Formula & System & Theory & Remark & ¹⁷O Fermi contact term [MHz] & Principal value of A(¹⁷O) with the smallest magnitude [MHz] & Intermediate-magnitude principal value of the ¹⁷O hyperfine tensor [MHz] & Largest-magnitude principal component of the oxygen-17 hyperfine interaction [MHz] \\
\hline
amorphous InGaZnO4 of low density (4.75 g/cm³) & O atom (neighbours Ga at 1.91 Å (which has 4 O), Zn at 2.02 Å (4 O), In at 2.18 Å (4 O), In at 2.21 Å (5 O); 3.13 Å from the defect) at an O vacancy holding one H (charge 0; as H on metal; the missing O was bonded to 1 In, 1 Ga and 1 Zn; nearest metals In at 1.7 Å, Zn at 2.2 Å, Zn at 3.2 Å, In at 3.4 Å and Ga at 3.4 Å) & r²SCAN & not checked against measurements; a learned potential made the glass; this form is never the stable one in HSE06 & -63.5 & -52.5 & -52.9 & -85.1 \\